## KZrTe2 in R3m, #160
PBEsol results
enthalpy of formation: -0.98 eV/atom